Simulation summary

PBEsol+D3(BJ) run on zinc-blende cadmium selenide, I substituting for Se (I_Se), 1 of 16 replaced (remark: doubtful: it includes the strain energy of another functional's geometry) finished: substitution energy E_sub = 0.52 eV
GGA-PBE run on bcc rubidium, Cs substitutional (Cs_Rb), 1 of 32 replaced finished: substitution energy E_sub = 0.00 eV
GGA-PBEsol run on Ge3Si3N8 (R-3m, #166), Sb substituting for Si (Sb_Si), 1 of 6 replaced (remark: doubtful) finished: substitution energy E_sub = 6.37 eV
PBE+D3 run on Cd3HgSe4 (P3m1, #156), Ga substituting for Cd (Ga_Cd) (site 1 of 3), 1 of 12 replaced (remark: doubtful: it includes the strain energy of another functional's geometry) finished: substitution energy E_sub = 0.50 eV